LiBaAl₃N₄ (lithium barium aluminum nitride) (I4/m) | DFT-r2SCAN | crystallographic density D_x: 4.30 g/cm3 | energy above the convex hull of competing phases: 39 meV/atom | cohesive energy of the solid: 5.01 eV atom⁻¹
CdSiTe₃ (C2/m), no spin | r²SCAN+rVV10 | crystallographic density D_x: 5.21 g/cm3 | cohesive energy of the solid: 2.93 eV atom⁻¹
BiAsTe₃ (C2/m) | r²SCAN+rVV10 | crystallographic density D_x: 6.92 g/cm3 | cohesive energy of the solid: 2.73 eV atom⁻¹
Mg3MnNi5 (P-3m1) | DFT-r2SCAN | crystallographic density D_x: 5.82 g/cm3 | energy above the convex hull of competing phases: 32 meV/atom | cohesive energy of the solid: 3.67 eV atom⁻¹ | density of states at the Fermi level: 0.65 per eV per atom
MgCd₂Se₂S (Cmc2₁) | r²SCAN+rVV10 | crystallographic density D_x: 4.61 g/cm3 | energy above the convex hull of competing phases: 42 meV/atom | cohesive energy of the solid: 3.17 eV atom⁻¹
YTi₆S₁₃Cl (R3) | HSE06+D3 | crystallographic density D_x: 3.13 g/cm3 | energy above the convex hull of competing phases: 122 meV/atom
MnCoPtSn intermetallic (P4/nmm) | DFT-r2SCAN | crystallographic density D_x: 11.83 g/cm3 | energy above the convex hull of competing phases: 58 meV/atom | cohesive energy of the solid: 4.58 eV atom⁻¹ | density of states at the Fermi level: 0.27 per eV per atom
Y₃Pd₈Si₈ (yttrium palladium silicide) (P4/mmm) | DFT-r2SCAN | crystallographic density D_x: 6.66 g/cm3 | energy above the convex hull of competing phases: 80 meV/atom | cohesive energy of the solid: 5.14 eV atom⁻¹ | density of states at the Fermi level: 0.51 per eV per atom
Pd₆Zn₂Si (palladium zinc silicide) (P6̄2m) | DFT-r2SCAN | crystallographic density D_x: 10.29 g/cm3 | energy above the convex hull of competing phases: 41 meV/atom | cohesive energy of the solid: 4.10 eV atom⁻¹ | density of states at the Fermi level: 0.36 per eV per atom
Y5Sn4 (Pnma) | DFT-PBEsol | crystallographic density D_x: 6.24 g/cm3 | energy above the convex hull of competing phases: -9 meV/atom | density of states at the Fermi level: 0.60 per eV per atom
MgZnO2 (Pmmn) | r²SCAN+rVV10 | crystallographic density D_x: 5.35 g/cm3 | energy above the convex hull of competing phases: 37 meV/atom | cohesive energy of the solid: 4.61 eV atom⁻¹
NaCaSn3GeAs4 (Pm) | r²SCAN+rVV10 | crystallographic density D_x: 5.35 g/cm3 | energy above the convex hull of competing phases: 23 meV/atom | cohesive energy of the solid: 3.46 eV atom⁻¹ | density of states at the Fermi level: 0.13 per eV per atom
Sr₅Ti₇O₁₉ (strontium titanium oxide) (Pmma) | r²SCAN+U | crystallographic density D_x: 4.90 g/cm3 | energy above the convex hull of competing phases: 56 meV/atom
zirconium ditelluride (P6₃mc) | r²SCAN+D4 | crystallographic density D_x: 5.96 g/cm3 | energy above the convex hull of competing phases: 7 meV/atom | density of states at the Fermi level: 0.19 per eV per atom; vs experiment: ZrTe2 (P-3m1): density = 6.38 g/cm³
Ge₇Si₉ (P1) | DFT-r2SCAN | crystallographic density D_x: 3.73 g/cm3 | energy above the convex hull of competing phases: 8 meV/atom | cohesive energy of the solid: 4.32 eV atom⁻¹
TbRuAsO (P4/nmm) | DFT-r2SCAN | crystallographic density D_x: 8.88 g/cm3 | energy above the convex hull of competing phases: -52 meV/atom | density of states at the Fermi level: 0.23 per eV per atom
CuIr₂O₆ (copper iridium oxide) (Cmmm) | DFT-r2SCAN | crystallographic density D_x: 9.67 g/cm3 | energy above the convex hull of competing phases: 30 meV/atom | cohesive energy of the solid: 4.72 eV atom⁻¹ | density of states at the Fermi level: 0.37 per eV per atom
WOsIr₂ intermetallic (Pmmn) | DFT-r2SCAN | crystallographic density D_x: 21.82 g/cm3 | energy above the convex hull of competing phases: 30 meV/atom | cohesive energy of the solid: 7.88 eV atom⁻¹ | density of states at the Fermi level: 0.50 per eV per atom
IrWO₆ (iridium tungsten oxide) (P2₁/c) | DFT-r2SCAN | crystallographic density D_x: 7.66 g/cm3 | energy above the convex hull of competing phases: 113 meV/atom | cohesive energy of the solid: 5.42 eV atom⁻¹ | density of states at the Fermi level: 0.15 per eV per atom
Ba5Bi7O18 (P1) | DFT-r2SCAN | crystallographic density D_x: 7.98 g/cm3 | energy above the convex hull of competing phases: 32 meV/atom | cohesive energy of the solid: 4.42 eV atom⁻¹
BaPt₂O₄ (barium platinum oxide) (P1̄), no spin | DFT-r2SCAN | crystallographic density D_x: 9.31 g/cm3 | cohesive energy of the solid: 4.88 eV atom⁻¹
Ni₂₅Si₉ (nickel silicide) (P3̄) | DFT-r2SCAN | crystallographic density D_x: 7.90 g/cm3 | energy above the convex hull of competing phases: 12 meV/atom | cohesive energy of the solid: 5.10 eV atom⁻¹ | density of states at the Fermi level: 0.56 per eV per atom
chromium tantalate (Cmmm) | r²SCAN+U | crystallographic density D_x: 7.57 g/cm3
HgUO₄ (mercury uranium oxide) (Cmmm) | DFT-r2SCAN | crystallographic density D_x: 8.96 g/cm3 | cohesive energy of the solid: 5.18 eV atom⁻¹
Li₃Ta₈Ru₃Ir₅Sn₃Ge₅ (R3m) | DFT-r2SCAN | crystallographic density D_x: 12.62 g/cm3 | cohesive energy of the solid: 6.18 eV atom⁻¹
LaAg₂Sb₂ (lanthanum silver antimonide) (Cmcm) | r²SCAN+rVV10 | crystallographic density D_x: 8.09 g/cm3 | energy above the convex hull of competing phases: 39 meV/atom | cohesive energy of the solid: 3.88 eV atom⁻¹ | density of states at the Fermi level: 0.31 per eV per atom
ScHf₂N₂S₂ (R3̄m) | DFT-r2SCAN | crystallographic density D_x: 7.60 g/cm3 | energy above the convex hull of competing phases: 82 meV/atom | cohesive energy of the solid: 6.58 eV atom⁻¹ | density of states at the Fermi level: 0.31 per eV per atom
Ba₁₂Zr₉Mo₂O₃₆ (barium zirconium molybdenum oxide) (P3̄m1) | DFT-r2SCAN | crystallographic density D_x: 6.11 g/cm3 | energy above the convex hull of competing phases: 15 meV/atom | cohesive energy of the solid: 6.60 eV atom⁻¹
NaPd₃AsP₅ (P2₁/c) | DFT-PBEsol | crystallographic density D_x: 5.55 g/cm3
Ca₃Bi₂Al₂O₃ (calcium bismuth aluminum oxide) (R32) | DFT-r2SCAN | crystallographic density D_x: 4.81 g/cm3 | energy above the convex hull of competing phases: 19 meV/atom | cohesive energy of the solid: 4.82 eV atom⁻¹
CsSc2OsS2 (P-3m1) | DFT-r2SCAN | crystallographic density D_x: 5.84 g/cm3 | cohesive energy of the solid: 4.85 eV atom⁻¹ | density of states at the Fermi level: 0.138 per eV per atom
GdIn₃₁O₄₈ (gadolinium indium oxide) (R3̄) | r²SCANh | crystallographic density D_x: 7.13 g/cm3 | energy above the convex hull of competing phases: 7 meV/atom